Relaxed structures from a DFT study of Pd on Zr's site in HfZrO4 (P21)

They can include metastable forms and reference structures, such as a clean host or a free molecule. Learned potentials proposed many of the starting structures, and made any amorphous part.

A periodic cell (Hf32O128PdZr31, charge -3, atomic moments summing to 1 μB), relaxed in r2SCAN:
192
Lattice="10.1016 -10.1551 -0.0009 -10.1016 -10.1551 0.0009 -10.097 0 -10.5312" pbc="T T T"
Hf -13.942 -15.248 -10.35
Hf -8.92 -10.119 -10.36
Hf -3.852 -10.148 -10.354
Hf -8.944 -15.209 -10.333
Hf -19.063 -10.191 -10.34
Hf -13.995 -10.144 -10.345
Hf -13.969 -5.066 -10.346
Hf -8.903 -5.034 -10.344
O -8.007 -2.082 -10.02
O -7.792 -16.833 -9.922
O -2.886 -11.983 -9.866
O -2.901 -6.935 -9.872
O -12.951 -11.943 -9.834
O -7.884 -11.898 -9.842
O -12.935 -6.872 -9.821
O -7.894 -6.881 -9.842
O -5.228 -13.95 -9.356
O -0.192 -8.904 -9.361
O -10.472 -16.35 -9.339
O -10.272 -13.865 -9.315
O -15.39 -8.9 -9.288
O -5.246 -8.883 -9.335
O -10.294 -8.846 -9.32
O -10.291 -3.793 -9.322
O -5.222 -3.818 -9.338
O -0.29 -11.441 -9.189
O -5.178 -16.492 -9.114
O -15.354 -11.448 -9.149
O -10.281 -11.362 -9.136
O -5.228 -11.413 -9.113
O -10.266 -6.317 -9.126
O -5.235 -6.342 -9.123
O -12.975 -14.538 -8.606
O -2.872 -14.514 -8.602
O -7.921 -14.425 -8.626
O -2.878 -9.463 -8.606
O -13.002 -9.441 -8.606
O -7.942 -9.429 -8.602
O -7.94 -4.409 -8.582
O -8.131 -0.175 -8.476
Pd -8.582 -17.991 -8.248
Zr -13.954 -12.703 -8.066
Zr -3.849 -12.676 -8.063
Zr -8.919 -12.635 -8.071
Zr -8.902 -7.577 -8.068
Zr -3.847 -7.616 -8.074
Zr -8.857 -2.42 -8.124
Zr -13.966 -7.596 -8.032
Zr -11.207 -15.269 -7.746
Zr -6.277 -15.247 -7.732
Zr -16.38 -10.214 -7.704
Zr -11.283 -10.111 -7.728
Zr -6.226 -10.133 -7.733
Zr -1.092 -10.065 -7.728
Zr -6.222 -5.052 -7.721
Zr -11.243 -5.024 -7.739
O -12.258 -11.952 -7.199
O -7.203 -11.95 -7.182
O -2.146 -11.964 -7.197
O -12.226 -6.898 -7.196
O -7.184 -6.916 -7.195
O -2.163 -6.92 -7.207
O -7.075 -2.05 -7.197
O -7.088 -16.997 -7.135
O -9.894 -13.903 -6.677
O -4.869 -13.949 -6.678
O -4.871 -8.875 -6.668
O -9.908 -8.85 -6.668
O -9.875 -3.76 -6.677
O -4.834 -3.807 -6.657
O -14.95 -8.868 -6.643
O 0.193 -8.869 -6.559
O -4.771 -16.482 -6.452
O -14.951 -11.404 -6.468
O -9.913 -11.376 -6.468
O -4.847 -11.406 -6.46
O 0.214 -11.397 -6.482
O -9.884 -6.31 -6.477
O -4.836 -6.34 -6.461
O 0.046 -6.207 -6.33
O -7.249 -14.459 -5.957
O -2.174 -14.47 -5.971
O -12.296 -9.387 -5.962
O -7.246 -9.399 -5.954
O -2.211 -9.401 -5.978
O -2.208 -4.286 -5.974
O 2.891 -9.463 -5.948
O -7.193 -4.407 -5.914
Hf -6.218 -17.752 -5.466
Hf -11.275 -12.684 -5.453
Hf -1.152 -12.66 -5.466
Hf -6.219 -12.68 -5.446
Hf -11.259 -7.583 -5.444
Hf -6.21 -7.593 -5.433
Hf -1.134 -7.599 -5.446
Hf -6.207 -2.558 -5.411
Hf -8.931 -15.221 -5.1
Hf -3.86 -15.205 -5.106
Hf -13.985 -10.127 -5.1
Hf -8.922 -10.134 -5.093
Hf -3.865 -10.138 -5.103
Hf 1.15 -10.097 -5.11
Hf -3.844 -5.07 -5.102
Hf -8.919 -5.047 -5.106
O -2.822 -17.007 -4.557
O 2.201 -11.966 -4.59
O -7.901 -11.939 -4.577
O -2.842 -11.942 -4.573
O -7.9 -6.873 -4.576
O -2.833 -6.86 -4.553
O 2.203 -6.873 -4.559
O -2.845 -1.779 -4.571
O -5.231 -13.938 -4.076
O -0.187 -13.93 -4.074
O -10.285 -8.858 -4.071
O -5.242 -8.866 -4.062
O -5.22 -3.808 -4.05
O -0.19 -3.784 -4.068
O -0.215 -8.852 -4.008
O 4.867 -8.87 -4.047
O -5.209 -16.485 -3.873
O -0.176 -16.471 -3.893
O -10.28 -11.401 -3.87
O -5.23 -11.399 -3.859
O -0.175 -11.39 -3.874
O 4.879 -11.41 -3.86
O -5.22 -6.334 -3.86
O -0.15 -6.327 -3.793
O -2.882 -19.58 -3.352
O -7.935 -14.505 -3.326
O -2.878 -14.504 -3.346
O 2.16 -14.515 -3.343
O -7.943 -9.459 -3.319
O -2.9 -9.442 -3.335
O 2.155 -9.44 -3.343
O -2.872 -4.356 -3.338
Zr -3.848 -17.744 -2.795
Zr -8.913 -12.665 -2.806
Zr -3.858 -12.664 -2.805
Zr 1.195 -12.66 -2.811
Zr -8.909 -7.58 -2.803
Zr -3.865 -7.593 -2.795
Zr 1.198 -7.591 -2.781
Zr -3.856 -2.518 -2.796
Zr -6.221 -15.222 -2.487
Zr -1.163 -15.203 -2.475
Zr -11.278 -10.119 -2.462
Zr -1.179 -10.119 -2.458
Zr 3.876 -10.12 -2.471
Zr -6.234 -5.066 -2.453
Zr -1.165 -5.056 -2.458
Zr -6.228 -10.134 -2.448
O -7.175 -11.991 -1.961
O -7.16 -6.948 -1.961
O -2.136 -17.036 -1.921
O -2.15 -11.967 -1.93
O 2.899 -11.956 -1.939
O -2.152 -6.903 -1.915
O 2.924 -6.917 -1.935
O -2.149 -1.825 -1.932
O -4.856 -13.953 -1.42
O 0.168 -13.924 -1.412
O -9.924 -8.85 -1.417
O -4.866 -8.877 -1.385
O 0.185 -8.862 -1.379
O 5.245 -8.867 -1.401
O -4.857 -3.795 -1.41
O 0.197 -3.785 -1.401
O 0.26 -16.471 -1.277
O -4.84 -16.486 -1.211
O -9.908 -11.398 -1.229
O -4.842 -11.412 -1.205
O 0.203 -11.392 -1.203
O 5.243 -11.405 -1.201
O -4.848 -6.33 -1.186
O 0.208 -6.321 -1.171
O -2.197 -14.468 -0.704
O 2.834 -14.431 -0.743
O -2.207 -9.405 -0.689
O 2.854 -9.389 -0.705
O 7.902 -9.426 -0.714
O 2.905 -4.412 -0.707
O -2.188 -4.343 -0.692
O -7.26 -9.43 -0.615
Hf -1.119 -17.73 -0.158
Hf -6.21 -12.733 -0.195
Hf -1.168 -12.668 -0.172
Hf 3.877 -12.685 -0.171
Hf -1.169 -7.588 -0.157
Hf 3.896 -7.595 -0.169
Hf -1.174 -2.527 -0.165
Hf -6.23 -7.598 -0.132

A periodic cell (Hf32O128PdZr31, charge -1, atomic moments summing to 0.9 μB), relaxed in r2SCAN:
192
Lattice="10.1016 -10.1551 -0.0009 -10.1016 -10.1551 0.0009 -10.097 0 -10.5312" pbc="T T T"
Hf -13.967 -15.236 -10.36
Hf -19.02 -10.17 -10.39
Hf -13.978 -10.152 -10.358
Hf -8.926 -10.134 -10.362
Hf -3.86 -10.15 -10.357
Hf -13.982 -5.066 -10.357
Hf -8.923 -5.057 -10.355
Hf -8.973 -15.236 -10.331
O -2.901 -6.912 -9.868
O -7.939 -1.895 -9.897
O -7.921 -17.057 -9.813
O -2.863 -11.966 -9.84
O -12.943 -11.945 -9.835
O -7.893 -11.926 -9.837
O -12.952 -6.868 -9.826
O -7.899 -6.87 -9.834
O -10.224 -18.984 -9.31
O -10.446 -16.384 -9.282
O -5.251 -13.961 -9.333
O -10.281 -13.894 -9.327
O -15.362 -8.886 -9.315
O -10.293 -8.857 -9.329
O -5.244 -8.887 -9.333
O -10.3 -3.786 -9.327
O -5.24 -3.811 -9.34
O -0.212 -11.394 -9.16
O -5.232 -16.498 -9.138
O -15.318 -11.44 -9.131
O -10.282 -11.381 -9.134
O -5.225 -11.42 -9.119
O -10.284 -6.324 -9.122
O -5.245 -6.342 -9.128
O -7.941 -19.955 -8.602
O -12.986 -14.54 -8.612
O -7.955 -14.501 -8.615
O -2.893 -14.522 -8.608
O -12.996 -9.434 -8.61
O -7.942 -9.435 -8.606
O -2.869 -9.445 -8.609
O -7.954 -4.378 -8.595
Pd -8.772 -17.984 -8.19
Zr -13.944 -12.713 -8.064
Zr -8.926 -12.653 -8.069
Zr -3.86 -12.683 -8.056
Zr -13.977 -7.596 -8.058
Zr -8.914 -7.588 -8.066
Zr -3.863 -7.603 -8.074
Zr -8.904 -2.49 -8.087
Zr -11.239 -15.251 -7.735
Zr -6.287 -15.252 -7.743
Zr -16.286 -10.186 -7.704
Zr -11.283 -10.122 -7.73
Zr -6.228 -10.142 -7.734
Zr -1.134 -10.084 -7.73
Zr -6.235 -5.062 -7.732
Zr -11.278 -5.043 -7.731
O -7.222 -17.113 -7.204
O -12.255 -11.959 -7.197
O -7.205 -11.975 -7.192
O -2.144 -11.961 -7.2
O -12.267 -6.89 -7.184
O -7.205 -6.909 -7.185
O -2.174 -6.917 -7.201
O -7.164 -1.91 -7.199
O -4.885 -13.969 -6.684
O -9.912 -13.909 -6.675
O -9.916 -8.855 -6.667
O -4.857 -8.883 -6.669
O 0.261 -8.806 -6.667
O -9.909 -3.772 -6.674
O -4.871 -3.808 -6.671
O -14.934 -8.881 -6.65
O -4.89 -16.501 -6.47
O -14.936 -11.429 -6.453
O -9.906 -11.386 -6.47
O -4.847 -11.419 -6.461
O 0.212 -11.379 -6.482
O -9.907 -6.319 -6.469
O -4.855 -6.34 -6.461
O 0.055 -6.218 -6.352
O -7.259 -14.492 -5.969
O -2.207 -14.467 -5.972
O 2.899 -9.461 -5.951
O -12.293 -9.402 -5.957
O -7.247 -9.405 -5.964
O -2.16 -9.414 -5.969
O -2.226 -4.286 -5.977
O -7.239 -4.357 -5.948
Hf -6.257 -17.783 -5.452
Hf -1.164 -12.662 -5.455
Hf -11.278 -12.678 -5.447
Hf -6.224 -12.693 -5.448
Hf -11.275 -7.596 -5.436
Hf -6.218 -7.605 -5.432
Hf -1.153 -7.579 -5.439
Hf -6.221 -2.545 -5.428
Hf -8.946 -15.219 -5.099
Hf -3.89 -15.226 -5.112
Hf -13.973 -10.14 -5.085
Hf -8.925 -10.139 -5.094
Hf -3.859 -10.143 -5.106
Hf 1.187 -10.12 -5.104
Hf -8.93 -5.06 -5.097
Hf -3.868 -5.066 -5.102
O -2.856 -17.019 -4.572
O 2.201 -11.951 -4.576
O -7.899 -11.945 -4.574
O -2.841 -11.939 -4.572
O -7.899 -6.867 -4.562
O -2.842 -6.854 -4.562
O 2.187 -6.875 -4.566
O -2.843 -1.782 -4.557
O -5.245 -13.949 -4.078
O -0.199 -13.94 -4.073
O -10.293 -8.864 -4.064
O -5.238 -8.875 -4.069
O -0.191 -8.864 -4.068
O 4.855 -8.872 -4.059
O -5.241 -3.802 -4.062
O -0.205 -3.789 -4.067
O -5.236 -16.49 -3.87
O -0.189 -16.483 -3.881
O -10.278 -11.405 -3.865
O -5.223 -11.411 -3.868
O -0.175 -11.402 -3.874
O 4.873 -11.414 -3.857
O -5.237 -6.338 -3.855
O -0.171 -6.334 -3.806
O -2.898 -14.519 -3.357
O -2.89 -19.584 -3.335
O -7.946 -14.513 -3.333
O 2.15 -14.518 -3.34
O -7.939 -9.442 -3.338
O -2.89 -9.436 -3.349
O 2.162 -9.442 -3.341
O -2.895 -4.361 -3.338
Zr -3.874 -17.746 -2.8
Zr -8.917 -12.678 -2.805
Zr -3.863 -12.679 -2.807
Zr 1.184 -12.672 -2.804
Zr -8.921 -7.59 -2.802
Zr -3.866 -7.593 -2.802
Zr 1.185 -7.597 -2.787
Zr -3.867 -2.523 -2.795
Zr -6.237 -15.221 -2.479
Zr -1.183 -15.207 -2.478
Zr -11.284 -10.131 -2.462
Zr -6.227 -10.141 -2.47
Zr -1.179 -10.131 -2.476
Zr 3.874 -10.138 -2.465
Zr -6.245 -5.061 -2.454
Zr -1.184 -5.058 -2.461
O -2.156 -17.043 -1.926
O -7.198 -11.983 -1.938
O -2.153 -11.974 -1.936
O 2.895 -11.986 -1.927
O -7.206 -6.911 -1.905
O -2.163 -6.9 -1.914
O 2.898 -6.906 -1.923
O -2.16 -1.819 -1.922
O -4.871 -13.955 -1.417
O 0.173 -13.946 -1.405
O -9.919 -8.868 -1.399
O -4.867 -8.873 -1.397
O 0.177 -8.871 -1.4
O 5.242 -8.876 -1.4
O -4.876 -3.799 -1.403
O 0.181 -3.796 -1.401
O 0.224 -16.484 -1.256
O -4.86 -16.489 -1.208
O -9.906 -11.417 -1.219
O -4.849 -11.414 -1.204
O 0.199 -11.405 -1.205
O 5.241 -11.415 -1.191
O -4.854 -6.336 -1.198
O 0.193 -6.332 -1.177
O -2.207 -14.476 -0.71
O 2.838 -14.504 -0.691
O -7.244 -9.417 -0.691
O -2.204 -9.41 -0.7
O 2.849 -9.4 -0.703
O 7.927 -9.421 -0.678
O 2.86 -4.352 -0.702
O -2.206 -4.328 -0.694
Hf -1.157 -17.718 -0.17
Hf -6.216 -12.706 -0.181
Hf -1.171 -12.676 -0.177
Hf 3.869 -12.697 -0.165
Hf -6.22 -7.613 -0.163
Hf -1.18 -7.602 -0.166
Hf 3.883 -7.605 -0.169
Hf -1.179 -2.524 -0.169

A periodic cell (Hf32O128PdZr31, charge +1, atomic moments summing to 0.9 μB), relaxed in r2SCAN with forces of up to 0.12 eV/Å left:
192
Lattice="10.1016 -10.1551 -0.0009 -10.1016 -10.1551 0.0009 -10.097 0 -10.5312" pbc="T T T"
Hf -13.976 -15.223 -10.356
Hf -19.002 -10.201 -10.435
Hf -13.967 -10.167 -10.363
Hf -3.878 -10.152 -10.366
Hf -8.931 -10.149 -10.366
Hf -13.981 -5.072 -10.366
Hf -8.934 -5.069 -10.356
Hf -8.943 -15.238 -10.342
O -7.942 -17.129 -9.878
O -12.945 -11.956 -9.837
O -7.901 -11.941 -9.841
O -2.851 -11.95 -9.832
O -12.978 -6.875 -9.829
O -7.9 -6.867 -9.835
O -2.827 -6.853 -9.832
O -7.89 -1.801 -9.841
O -10.229 -19.02 -9.377
O -10.313 -13.98 -9.335
O -5.251 -13.956 -9.328
O -15.357 -8.9 -9.327
O -10.298 -8.876 -9.342
O -5.245 -8.884 -9.342
O -10.305 -3.788 -9.327
O -5.249 -3.81 -9.338
O -0.187 -11.396 -9.159
O -5.294 -16.515 -9.122
O -15.314 -11.443 -9.127
O -10.288 -11.421 -9.139
O -5.228 -11.418 -9.13
O -10.298 -6.337 -9.115
O -5.231 -6.344 -9.132
O -10.207 -16.515 -9.031
O -7.95 -19.736 -8.587
O -12.995 -14.535 -8.605
O -7.94 -14.498 -8.633
O -2.906 -14.526 -8.611
O -12.996 -9.431 -8.614
O -7.947 -9.445 -8.614
O -2.872 -9.427 -8.632
O -7.955 -4.361 -8.603
Pd -8.889 -17.993 -8.333
Zr -13.944 -12.717 -8.061
Zr -8.926 -12.668 -8.071
Zr -3.856 -12.672 -8.064
Zr -13.981 -7.608 -8.071
Zr -8.921 -7.599 -8.068
Zr -3.875 -7.596 -8.063
Zr -8.923 -2.513 -8.07
Zr -6.239 -15.159 -7.77
Zr -11.267 -15.243 -7.686
Zr -16.276 -10.192 -7.714
Zr -11.281 -10.134 -7.739
Zr -6.236 -10.142 -7.738
Zr -1.181 -10.126 -7.739
Zr -11.29 -5.05 -7.728
Zr -6.243 -5.069 -7.735
O -7.456 -17.114 -7.273
O -12.261 -11.957 -7.19
O -7.204 -11.992 -7.2
O -2.146 -11.976 -7.197
O -12.302 -6.88 -7.176
O -7.216 -6.908 -7.188
O -2.201 -6.899 -7.18
O -7.2 -1.85 -7.188
O 0.205 -8.776 -6.782
O -4.87 -13.96 -6.681
O -9.918 -13.91 -6.671
O -14.961 -8.886 -6.664
O -9.927 -8.861 -6.677
O -4.857 -8.885 -6.675
O -9.925 -3.777 -6.667
O -4.889 -3.805 -6.673
O -5.005 -16.512 -6.482
O -14.948 -11.428 -6.456
O -9.902 -11.391 -6.476
O -4.852 -11.422 -6.469
O 0.198 -11.376 -6.477
O -9.926 -6.325 -6.462
O -4.869 -6.338 -6.458
O 0.012 -6.201 -6.291
O -7.265 -14.512 -5.999
O -2.219 -14.476 -5.968
O -12.302 -9.405 -5.97
O -7.249 -9.412 -5.973
O -2.165 -9.43 -5.981
O 2.883 -9.437 -5.973
O -7.262 -4.339 -5.96
O -2.242 -4.27 -5.975
Hf -6.229 -17.827 -5.391
Hf -11.276 -12.671 -5.444
Hf -6.227 -12.692 -5.444
Hf -1.169 -12.674 -5.439
Hf -11.282 -7.606 -5.437
Hf -6.227 -7.612 -5.437
Hf -1.176 -7.586 -5.433
Hf -6.227 -2.547 -5.43
Hf -8.959 -15.202 -5.091
Hf -3.899 -15.245 -5.112
Hf -13.961 -10.161 -5.089
Hf -8.927 -10.141 -5.103
Hf -3.865 -10.149 -5.108
Hf 1.2 -10.144 -5.113
Hf -8.935 -5.072 -5.094
Hf -3.884 -5.064 -5.098
O -2.878 -17.035 -4.586
O -7.9 -11.954 -4.576
O -2.845 -11.944 -4.57
O 2.201 -11.945 -4.568
O -7.906 -6.872 -4.564
O 2.199 -6.866 -4.636
O -2.846 -6.845 -4.555
O -2.842 -1.779 -4.552
O -5.253 -13.965 -4.083
O -0.206 -13.952 -4.067
O -10.299 -8.873 -4.078
O -5.24 -8.883 -4.076
O -0.167 -8.877 -4.115
O 4.859 -8.886 -4.06
O -5.252 -3.802 -4.062
O -0.218 -3.791 -4.062
O -5.245 -16.506 -3.859
O -0.193 -16.492 -3.857
O -10.276 -11.412 -3.871
O -5.226 -11.426 -3.875
O -0.175 -11.412 -3.875
O 4.87 -11.42 -3.859
O -5.244 -6.345 -3.857
O -0.156 -6.346 -3.775
O -2.911 -14.539 -3.363
O -2.883 -9.432 -3.362
O 2.177 -9.436 -3.361
O -2.897 -19.59 -3.34
O -7.944 -14.519 -3.338
O 2.149 -14.522 -3.339
O -7.939 -9.439 -3.347
O -2.905 -4.367 -3.335
Zr -3.879 -17.751 -2.795
Zr -8.918 -12.69 -2.808
Zr -3.862 -12.693 -2.81
Zr 1.173 -12.68 -2.801
Zr -8.924 -7.604 -2.806
Zr -3.865 -7.599 -2.809
Zr 1.175 -7.615 -2.784
Zr -3.871 -2.533 -2.793
Zr -6.239 -15.218 -2.469
Zr -1.192 -15.207 -2.473
Zr -6.227 -10.155 -2.49
Zr 3.865 -10.157 -2.459
Zr -11.288 -10.147 -2.489
Zr -1.187 -10.15 -2.487
Zr -6.244 -5.067 -2.465
Zr -1.191 -5.068 -2.46
O -2.164 -17.061 -1.937
O -7.213 -11.983 -1.925
O -2.154 -11.988 -1.935
O 2.888 -11.995 -1.924
O -7.223 -6.906 -1.901
O -2.171 -6.904 -1.909
O 2.89 -6.905 -1.943
O -2.164 -1.822 -1.921
O -4.873 -13.958 -1.411
O 0.184 -13.959 -1.399
O -9.921 -8.889 -1.431
O -4.868 -8.883 -1.41
O 0.167 -8.88 -1.423
O 5.233 -8.885 -1.406
O -4.884 -3.805 -1.398
O 0.174 -3.806 -1.4
O -4.859 -16.498 -1.197
O 0.164 -16.489 -1.179
O -9.908 -11.433 -1.224
O -4.851 -11.422 -1.21
O 0.194 -11.415 -1.208
O 5.24 -11.422 -1.195
O -4.855 -6.343 -1.202
O 0.184 -6.346 -1.167
O -2.211 -14.484 -0.714
O 2.842 -14.514 -0.684
O -7.235 -9.433 -0.71
O -2.205 -9.42 -0.708
O 2.838 -9.404 -0.71
O 7.919 -9.407 -0.692
O -2.218 -4.329 -0.69
O 2.843 -4.337 -0.7
Hf -1.202 -17.759 -0.203
Hf -6.21 -12.702 -0.18
Hf -1.175 -12.693 -0.176
Hf 3.866 -12.691 -0.172
Hf -6.19 -7.643 -0.197
Hf -1.19 -7.612 -0.167
Hf 3.872 -7.61 -0.171
Hf -1.183 -2.534 -0.172

A periodic cell (Hf32O128PdZr31, charge +3, atomic moments summing to 0.9 μB), relaxed in r2SCAN:
192
Lattice="10.1016 -10.1551 -0.0009 -10.1016 -10.1551 0.0009 -10.097 0 -10.5312" pbc="T T T"
Hf -14.009 -15.202 -10.36
Hf -8.841 -15.197 -10.388
Hf -19.034 -10.167 -10.424
Hf -13.976 -10.156 -10.352
Hf -8.921 -10.178 -10.356
Hf -13.971 -5.075 -10.357
Hf -8.935 -5.066 -10.354
Hf -3.915 -10.176 -10.344
O -7.896 -11.952 -9.818
O -2.858 -11.953 -9.824
O -12.946 -11.935 -9.817
O -12.977 -6.883 -9.83
O -7.889 -6.858 -9.834
O -7.919 -1.788 -9.849
O -7.98 -17.078 -9.748
O -2.702 -6.746 -9.744
O -10.217 -18.856 -9.305
O -10.332 -14.159 -9.325
O -5.24 -13.958 -9.318
O -15.374 -8.89 -9.305
O -10.303 -8.914 -9.342
O -5.236 -8.87 -9.32
O -10.306 -3.774 -9.316
O -5.277 -3.798 -9.327
O -0.203 -11.346 -9.158
O -5.29 -16.513 -9.107
O -10.283 -11.504 -9.112
O -15.345 -11.422 -9.13
O -5.222 -11.416 -9.113
O -10.29 -6.345 -9.117
O -5.193 -6.344 -9.121
O -2.824 -9.372 -8.662
O -7.951 -19.762 -8.625
O -13.049 -14.459 -8.616
O -7.892 -14.476 -8.647
O -2.894 -14.532 -8.603
O -13.005 -9.444 -8.6
O -7.941 -9.441 -8.609
O -7.959 -4.355 -8.603
Pd -8.777 -18.049 -8.159
Zr -13.999 -12.658 -8.052
Zr -13.959 -7.61 -8.06
Zr -8.922 -7.61 -8.062
Zr -8.924 -2.505 -8.068
Zr -8.897 -12.707 -8.037
Zr -3.836 -12.685 -8.046
Zr -3.874 -7.596 -8.043
Zr -6.209 -15.166 -7.751
O -9.733 -16.406 -7.722
Zr -16.286 -10.176 -7.692
Zr -11.283 -10.162 -7.742
Zr -6.239 -10.138 -7.723
Zr -1.163 -10.122 -7.732
Zr -11.278 -5.058 -7.71
Zr -6.259 -5.066 -7.727
Zr -11.463 -15.128 -7.638
O -7.301 -17.21 -7.172
O -12.263 -11.996 -7.175
O -7.215 -11.97 -7.175
O -2.146 -11.944 -7.184
O -12.283 -6.89 -7.171
O -7.218 -6.913 -7.179
O -7.199 -1.86 -7.186
O -2.169 -6.862 -7.141
O -4.867 -13.956 -6.668
O -9.922 -8.877 -6.683
O -4.842 -8.886 -6.664
O 0.257 -8.826 -6.698
O -9.917 -3.783 -6.653
O -4.887 -3.807 -6.659
O -9.944 -13.939 -6.635
O -14.944 -8.883 -6.644
O -4.948 -16.501 -6.47
O -14.955 -11.423 -6.46
O -9.904 -11.402 -6.463
O -4.852 -11.42 -6.456
O 0.199 -11.387 -6.468
O -9.927 -6.337 -6.421
O -4.867 -6.347 -6.448
O 0.108 -6.284 -6.299
O -7.261 -14.475 -6.008
O -2.219 -14.46 -5.968
O 2.894 -9.463 -5.951
O -12.29 -9.427 -5.971
O -7.239 -9.408 -5.963
O -2.173 -9.414 -5.975
O -7.259 -4.356 -5.944
O -2.252 -4.281 -5.933
Hf -6.177 -17.831 -5.393
Hf -6.21 -12.679 -5.425
Hf -1.16 -12.683 -5.425
Hf -11.26 -12.646 -5.418
Hf -1.255 -7.658 -5.379
Hf -11.285 -7.629 -5.426
Hf -6.231 -7.617 -5.424
Hf -6.241 -2.547 -5.428
Hf -3.877 -15.239 -5.096
Hf -13.958 -10.169 -5.085
Hf -3.882 -10.161 -5.084
Hf 1.203 -10.159 -5.087
Hf -8.918 -10.147 -5.111
Hf -8.934 -5.08 -5.06
Hf -3.93 -5.074 -5.069
Hf -8.896 -15.113 -5.036
O -2.868 -17.035 -4.575
O -7.898 -11.964 -4.557
O 2.2 -11.948 -4.55
O 2.23 -6.827 -4.65
O -2.836 -11.94 -4.546
O -7.894 -6.883 -4.525
O -2.877 -6.867 -4.541
O -2.832 -1.771 -4.538
O -5.248 -13.967 -4.067
O -10.291 -8.891 -4.086
O -5.244 -8.887 -4.056
O -0.186 -8.885 -4.08
O 4.865 -8.9 -4.05
O -0.213 -13.966 -4.042
O -5.263 -3.806 -4.05
O -0.207 -3.774 -4.035
O -5.247 -16.513 -3.859
O -10.263 -11.417 -3.873
O -5.219 -11.423 -3.862
O -0.172 -11.419 -3.857
O 4.871 -11.429 -3.857
O -0.164 -6.326 -3.893
O -0.162 -16.513 -3.763
O -5.253 -6.35 -3.833
O -2.891 -19.586 -3.352
O -2.879 -9.423 -3.356
O 2.175 -9.408 -3.355
O -7.931 -14.509 -3.338
O -2.899 -14.544 -3.34
O 2.161 -14.509 -3.327
O -7.935 -9.436 -3.345
O -2.912 -4.38 -3.335
Zr -3.907 -17.77 -2.809
Zr -8.922 -12.67 -2.769
Zr -3.852 -12.697 -2.791
Zr 1.176 -12.684 -2.787
Zr -8.905 -7.648 -2.78
Zr -3.874 -7.609 -2.771
Zr 1.147 -7.616 -2.788
Zr -3.875 -2.539 -2.788
Zr -6.224 -15.223 -2.452
Zr -11.302 -10.189 -2.529
Zr -6.223 -10.157 -2.47
Zr -1.191 -10.167 -2.457
Zr 3.856 -10.159 -2.462
Zr -6.232 -5.056 -2.462
Zr -1.195 -5.064 -2.46
Zr -1.198 -15.223 -2.425
O 2.879 -6.912 -1.963
O -2.202 -17.081 -1.935
O -7.214 -11.965 -1.916
O -2.151 -11.995 -1.903
O 2.884 -11.971 -1.903
O -2.16 -6.901 -1.918
O -2.153 -1.858 -1.933
O -7.307 -6.821 -1.8
O -4.884 -13.958 -1.395
O 0.203 -13.98 -1.382
O -9.968 -8.915 -1.435
O -4.904 -8.87 -1.382
O 0.169 -8.887 -1.417
O 5.225 -8.892 -1.395
O -4.877 -3.805 -1.388
O 0.175 -3.812 -1.391
O -4.861 -16.503 -1.183
O -9.911 -11.434 -1.219
O -4.855 -11.417 -1.198
O 0.18 -11.435 -1.181
O 5.243 -11.424 -1.194
O -4.88 -6.348 -1.182
O 0.188 -6.349 -1.198
O 0.064 -16.504 -0.943
O -2.25 -14.454 -0.716
O 2.859 -14.45 -0.701
O 7.871 -9.481 -0.732
O -7.286 -9.38 -0.72
O -2.224 -9.401 -0.71
O 2.839 -9.412 -0.695
O -2.211 -4.336 -0.693
O 2.836 -4.331 -0.709
Hf -1.325 -17.885 -0.268
Hf -6.236 -12.688 -0.167
Hf 3.884 -12.671 -0.152
Hf -6.222 -7.629 -0.156
Hf -1.184 -7.62 -0.164
Hf 3.86 -7.624 -0.17
Hf -1.19 -2.536 -0.169
Hf -1.186 -12.726 -0.148

A periodic cell (Hf16O64PdZr15, charge -4), relaxed in r2SCAN with forces of up to 0.15 eV/Å left:
96
Lattice="-0.0046 0 10.5321 10.0993 0 5.2652 -0.0023 10.1551 5.266" pbc="T T T"
O 2.116 0.317 1.97
Pd 2.346 2.264 2.605
O 2.664 3.844 3.806
O 0.186 6.367 3.802
O 5.29 1.271 3.925
O 0.159 1.229 4.042
O 7.883 0.716 4.569
O 2.959 0.5 4.742
Hf 3.8 2.48 5.002
Hf 1.316 4.929 5.324
Hf 1.127 0.027 5.46
Hf 6.222 0.024 5.473
O 7.176 3.225 5.938
O 2.165 8.296 5.926
O 2.158 3.098 6.04
O 9.806 1.196 6.455
O 4.818 1.305 6.498
O 4.865 6.373 6.456
O 4.843 3.843 6.653
O 7.184 0.692 7.22
O 2.161 5.693 7.159
O 7.197 5.749 7.189
O 2.085 0.64 7.274
Zr 6.193 2.55 7.735
Zr 1.205 7.595 7.685
Zr 6.252 7.604 7.743
Zr 1.175 2.542 7.809
Zr 3.853 0.056 8.078
Zr 9.015 0.094 8.086
Zr 8.969 5.013 8.051
Zr 3.861 5.084 8.079
Zr 3.874 10.145 8.118
O 2.95 3.207 8.573
O 7.89 3.21 8.604
O 2.949 8.213 8.565
O 7.957 8.315 8.591
O 5.215 1.29 9.148
O 0.16 6.347 9.092
O 5.232 6.345 9.121
O 0.167 1.286 9.197
O 0.214 3.822 9.301
O 0.228 8.864 9.317
O 5.238 3.829 9.363
O 5.272 8.875 9.351
O 10.069 3.924 9.479
O 7.863 0.746 9.831
O 2.829 5.851 9.8
O 7.856 5.861 9.815
O 2.826 0.768 9.897
Hf 8.947 2.529 10.379
Hf 3.841 2.565 10.431
Hf 3.845 7.626 10.357
Hf 8.952 7.575 10.357
Hf 6.232 0.016 10.708
Hf 1.147 5.081 10.737
Hf 6.224 5.098 10.704
Hf 1.121 0.014 10.76
O 2.235 3.46 11.077
O 2.163 8.324 11.219
O 7.257 8.35 11.22
O 7.256 3.307 11.264
O 4.909 1.283 11.732
O 9.944 6.299 11.672
O 4.889 6.4 11.703
O 9.852 1.29 11.843
O 9.889 8.833 11.946
O 9.95 3.785 11.989
O 4.876 3.863 11.971
O 4.865 8.92 11.957
O 2.188 5.886 12.432
O 7.206 0.705 12.47
O 7.229 5.815 12.458
Zr 6.219 2.566 13.018
Zr 1.178 7.666 13.004
Zr 6.263 7.667 12.988
Zr 8.946 5.066 13.295
Zr 8.904 0.034 13.375
Zr 3.845 5.165 13.375
O 7.94 3.247 13.895
O 2.912 8.392 13.865
O 7.952 8.351 13.876
O 5.257 6.381 14.395
O 5.223 3.805 14.563
O 0.187 8.902 14.61
O 5.265 8.928 14.591
O 7.895 5.816 15.101
O 2.844 6.053 15.116
Hf 8.93 7.62 15.606
Hf 3.887 7.691 15.64
Hf 8.962 2.568 15.702
Hf 6.218 5.064 15.974
O 7.249 8.341 16.492
O 9.74 3.925 17.044
O 9.911 6.425 17.001
O 4.884 8.901 17.215
O 9.895 8.926 17.193
